Crystal  Case  Theory  Remark  Result
monoclinic HfO2(-111) fluorinated to 18.3 F atoms/nm²  N atom (bonded to 3 Si) of intact adsorbed trisilylamine, surface coverage 0.76 nm⁻²  PBEsol ΔSCF on r2SCAN+rVV10 geometries  its lab check passed, but had no case like this; the surface is metastable, as it has a lower form; a bond of the surface opens  core-level N 1s binding energy (from the vacuum level of the adsorbate-free surface, calibrated to one measured line) 403.80 eV
glassy Y2Si2O7  reaction Si-O + NH3 → Si-NH2 + H-O of one molecule with one Si-O bond, at one typical 1.64 Å bond of the attacked SiO4 unit, leaving O shared by 2 Si and 1 Y, its other bonds at 101° and 121° to this one  r2SCAN on r2SCAN+rVV10 geometries  the same calculation in r2SCAN+rVV10 missed its lab check on reaction energies; a learned potential made the glass; other bonds change too; the search is unsure in glasses with a metal; includes a lasting rearrangement of the glass  reaction energy (from the free gas and the empty glass, negative if favourable) 1.77 eV